HfVTe4 [P2/m, monoclinic]
functional: HSEsol
largest local magnetic moment (spin contribution): 1.854 μ_B

CsRb3H4 [Pm-3m, cubic], neutral Rb vacancy (V_Rb), 32-atom simulation cell, with respect to the elemental phases
functional: PBEsol
energy of formation: 2.64 eV

InGaAl2N4 [Cm], (010) surface, 6.5 Å film
functional: LDA
E_vac − E_CBM: 4.27 eV

Sc2GaN3 [I4/mmm], (001) surface, 13.2 Å film
functional: PET-OMAD-S+D3(BJ) (machine-learned potential)
γ_surf: 1.73 J/m^2

BiSbSeTe2 [R3m, rhombohedral], two-dimensional crystal, thickness 1 layer
functional: PET-OMAD-S+D3(BJ) (machine-learned potential)
energy of cleavage: 0.71 J/m^2

MgZn4SSe4 [Cm, monoclinic], Te at the Se position (Te_Se) (site 3 of 4), 1-in-12 replacement
functional: PBE
a-axis length: 7.043 Å
cell length b: 4.066 Å
lattice parameter c: 16.86 Å
mean dopant–neighbour distance over the 4 closest atoms: 2.684 Å
volume change per atom: 1.653 %

c-Si, (001) surface, H-terminated 15.0 Å slab
functional: LAK
remark: doubtful: it includes the strain energy of another functional's geometry
excess energy per unit surface area vs. the bulk and free H2 molecules: 0.364 J/m^2

SnPt2Se6 [P-3m1, trigonal], Sb at the Se position (Sb_Se) (site 2 of 3), doped with 16.7% antimony
functional: rev-vdW-DF2
electronic DOS in a window of about ±0.4 eV centered on the Fermi energy: 0.372 states/eV per atom

YTaO4 [P21], (001) surface, 10.8 Å film
functional: r²SCAN
theoretical bandgap: 2.95 eV
expt.: YTaO4 (phase not stated): optical gap = 5.1 eV (undoped, absorption and luminescence spectra)

SiSn [R-3m, rhombohedral], neutral Sn vacancy (V_Sn) (next to 3 Si and 1 Sn), 32-atom simulation cell, Si-rich chemical potentials
functional: LAK
remark: doubtful: it includes the strain energy of another functional's geometry
energy of formation: 3.75 eV

CuAu-ordered Ga2AsP
functional: MACE-MPA-0 (machine-learned potential)
bulk modulus B0: 76 GPa

Sb2Se3 [Pnma, orthorhombic]
functional: PBE+D3(BJ)
a-axis length: 11.66 Å
cell length b: 3.986 Å
lattice parameter c: 11.32 Å
expt.: a = 11.68 Å (300 K, on the paper's own axes)

ZrV2CN2 [P3m1], S substituting for N (next to 3 V and 3 Zr), 25% S
functional: r²SCAN
electronic DOS in a window of about ±0.4 eV centered on the Fermi energy: 0.637 states/eV per atom

AlB2-type HfB2, (11-20) surface, 9.4 Å thick layer
functional: PBEsol
mean nearest-neighbour (NN) spacing: 2.000 Å
film thickness (nucleus to nucleus): 7.932 Å
minimum distance between any two atoms: 1.727 Å

GeSi3 [R-3m], neutral Ge vacancy, 32-atom cell
functional: GFN1-xTB (tight binding)
theoretical highest occupied to lowest unoccupied eigenvalue gap: 0.000 eV

Ge2As2Te5 [P-3m1], neutral Te vacancy (next to 3 As), 36-atom cell
functional: r²SCAN+rVV10
remark: doubtful: the moment doesn't fit the electron count, so bands are partly filled on this k-mesh
total spin magnetic moment of the cell: 1.556 μ_B
largest local magnetic moment (spin contribution): 0.196 μ_B